Calculated properties

| formula | method | remark | thermochemical threshold energy at 0 K [eV] |
|---|---|---|---|
| electron-impact production of O⁺ from gaseous BiO with neutral Bi and 2 free electrons in the final state | CCSD(T)//ωB97X-D3(BJ) | not checked against measurements | 17.12 |